Calculations on the (11-20) surface of Mg4CdSe5 in R3m (6.4 Å film) with AM05 yield an ionization potential of 5.7 eV.

With HSE06+D3(BJ), we obtain for the (110) surface of NaCl-type SrTe (4.8 Å thick layer) an ionization potential of 5.2 eV.